Computed values

With HSE, we obtain for N on O's site next to a vacancy of O in monoclinic ZrO2 in P21/c (charge 0, spin 1/2, on the O site with 4 Zr at a mean 2.21 Å and the O site with 3 Zr at a mean 2.09 Å, about C1 symmetry, nucleus: Zr with 7 O at 2.06 to 2.28 Å, 3.39 Å from the atom with the most spin) (remark: hardly checked against measurements for such a metal; the orbital term is left out, and may be large; the isotropic part lacks core polarization) an axial ⁹¹Zr hyperfine coupling b (A∥ = a + 2b) of -0.43 MHz.